First-principles data

Task: estimate the PBEsol result for Au.
Answer: lattice constant a 4.083 Å, density 19.22 g/cm³ and mean distance to the nearest neighbour 2.887 Å
In the lab, it shows a = 4.079 Å (fcc, 298 K, X-ray diffraction) and a density of 19.32 g/cm³ (ccp, 293 K).

Q: What does PBEsol give for wurtzite MgSe [P6₃mc, #186]?
A: The lattice constant a is 4.219 Å, the lattice constant c is 6.782 Å, the density is 3.280 g/cm³, the mean distance to the nearest neighbour is 2.569 Å, the shortest distance from Se to its first shell of neighbours is 2.569 Å and the longest distance from Se to its first shell of neighbours is 2.576 Å.
Experimentally, it has a = 4.145, c = 6.723 Å (hexagonal). Experimentally, MgSe (phase not stated) has a density of 4.21 g/cm³.